DFT results

Compound & Space group & Method & Result \\
\hline
thallium niobium sulfide Tl$_{4}$Nb$_{2}$S$_{11}$ & P$\bar{1}$ & r2SCAN+rVV10 & electrons per atom (filled shells, Tl 6s) 1.9; band centre from the valence band top (filled shells, Tl 6s) -4.21 eV; electrons per atom (filled shells, Tl 6p) 0.9; electrons per atom (filled shells, Nb 4d) 3.9; electrons per atom (filled shells, S 3p) 4.3; band centre from the valence band top (filled shells, S 3p) -3.04 eV \\
CaScCu$_{2}$ intermetallic & P4/mmm & r2SCAN meta-GGA & width of hyperbolic range 0.00 eV; mean interband ε2 from 800 to 2500 nm 24 \\